First-principles data

- NbSe2Br2 (C2/m): r2SCAN+rVV10 root-mean-square displacement of Nb along one axis at 0 K 0.035 Å, root-mean-square displacement of Se along one axis at 0 K 0.045 Å, root-mean-square displacement of Br along one axis at 0 K 0.045 Å
- In₂CoO₄ (Fd-3m, No. 227), 300 K: r2SCAN+U 100 × F_cubic/F_harmonic at classical thermal displacements 17, % of heat-carrying phonon scattering from 4ph processes 5, percentage of κ_lat carried by phonon coherences 2
- Au₂BaSiSe₄ (I222, No. 23): r2SCAN and r2SCAN+rVV10 (remark: signs depend on the cell's orientation) EO coefficient r41 -6.55 pm/V, EO coefficient r52 -1.70 pm/V, EO coefficient r63 -1.21 pm/V
- PO₂F (P2₁2₁2₁, No. 19): r2SCAN+rVV10 and r2SCAN (remark: signs depend on the cell's orientation) piezoelectric stress constant (e14) 0.00 C m⁻², piezoelectric stress constant (e25) 0.15 C m⁻², piezoelectric stress constant (e36) 0.03 C m⁻²
- epsilon-Bi₂O₃, holes: r2SCAN with spin–orbit coupling peak τ-scaled power factor σS²/τ at 300 K under the constraint abs(S) ≥ 100 μV K⁻¹ 5.5 ×10¹⁰ W/(m K² s)
- Sr2YFe2AlO7 (Ima2): r2SCAN+U V/N 13.4 Å³ per atom
- SnSeS (C2/m, No. 12), 300 K: r2SCAN+rVV10 median vg of heat-carrying phonons along the κ_max direction 2.3 km s⁻¹, τ_median of heat carriers along the axis of largest κ 19 ps
- ScGeSbO6 (P42nm), at 600 K: DFT-r2SCAN κL ∥ a (within one 100 nm grain) 6.5 W/(m K), κL along b in a single 100 nm grain 6.5 W/(m K), lattice contribution to the thermal conductivity along c within one grain of size 100 nm 6.7 W/(m K)
- Cu₂Ba₂Te₂S (C2/m, No. 12): r2SCAN+rVV10 √⟨u_a²⟩ of Te at 298 K 0.101 Å, root-mean-square displacement of tellurium atoms along b at 298 K 0.116 Å, r.m.s. amplitude of thermal vibration of Te along the c-axis at T = 298 K 0.114 Å, √⟨u_a²⟩ of S at 298 K 0.106 Å, root-mean-square displacement of sulfur atoms along b at 298 K 0.105 Å, r.m.s. amplitude of thermal vibration of S along the c-axis at T = 298 K 0.108 Å
- Sr2CrN3 (P-1), holes: r2SCAN with spin–orbit coupling (remark: The undoped crystal's own electrons and holes change the coefficient by 10 μV/K or more up to 10¹⁸ per cm³ at 600 K and up to 10¹⁹ at 900 K, and the second set's often at heavier doping and lower temperature too. Those values, of which some even have their sign reversed, hang on the gap, and on giving electrons and holes the same relaxation time. r2SCAN usually makes a gap too narrow. HSE06 gives these bands a gap of 1.94 eV) Seebeck coefficient α for a doping density of 1e+18/cm³ at 300 K 734 μV/K, Seebeck coefficient α for a doping density of 1e+19/cm³ at 300 K 536 μV/K, Seebeck coefficient α for a doping density of 1e+20/cm³ at 300 K 338 μV/K, Seebeck coefficient α for a doping density of 1e+21/cm³ at 300 K 142 μV/K
- WZn₂MgN₄ (I-42m, No. 121), 600 K: DFT-r2SCAN phonon frequency below which 50% of the heat is carried for a grain size of 100 nm 85 cm-1, phonon frequency below which 90% of the heat is carried for a grain size of 100 nm 142 cm-1
- MgHgSn2P4 (I-4): r2SCAN+rVV10 and r2SCAN phonon frequency ω of the mode with the highest Raman intensity 298 cm-1, integrated intensity of the strongest Raman line as a percentage of the total 33, scattering efficiency of the strongest Raman-active phonon 3800 ×10⁻⁹ per cm per sr, Raman scattering efficiency dS/dΩ summed over all modes 12000 ×10⁻⁹ per cm per sr, orientationally averaged clamped-ion permittivity 10.48
- GaPtNb (F-43m, No. 216), 300 K: DFT-r2SCAN phonon thermal conductivity 26 W/(m K), kL (no isotope scattering) 27 W/(m K), κL at 100 nm grain size 13 W/(m K), thermal diffusivity due to phonons 12 mm²/s, heat capacity at constant volume (Cv) 2.13 MJ/(m³ K), heat-capacity-weighted anharmonic phonon linewidth as a percentage of frequency 0.29
- La2NTeF (I-4m2), at 300 K: DFT-r2SCAN Λ_median of heat-carrying phonons 17 nm, median group velocity vg of the heat carriers 2.2 km s⁻¹, median relaxation time of heat-carrying phonons 8.0 ps
- ScLiSe₂ (R-3m, No. 166): DFT-r2SCAN (remark: without LO-TO splitting) highest optical phonon frequency at Γ 318 cm-1
- AlIrBr6 (C2), at 300 K: r2SCAN+rVV10 κL ∥ a (within one 100 nm grain) 4.1 W/(m K), κL along b in a single 100 nm grain 3.9 W/(m K), lattice contribution to the thermal conductivity along c within one grain of size 100 nm 0.97 W/(m K)